According to HSE06 hybrid DFT, rubidium copper bromide (Rb2CuBr7) (I4/mmm, tetragonal) has a calculated band gap of 1.1 eV.
At the r2SCAN meta-GGA level, Cu2RhF6 (Pnnm) shows a bulk elastic modulus of 47 GPa.